Computed values

hybrid DFT (HSE06) run on Pb2Si2CGe3 (Cmm2), on the lattice of Sn2Si2CGe3 finished: N(E) within ~0.2 eV of EF = 0.162 states/eV per atom
DFT (PBEsol) run on CaZn (Pm-3m) finished: formation energy from the elements = -0.19 eV/atom
rMS-RPBEl run on PtPd3Ni4 (I4/mmm) finished: computed band gap Eg = 0.00 eV
DFT (PBEsol) run on Ag2ZnSnS4 (P-42c) finished: formation energy from the elements = -0.39 eV/atom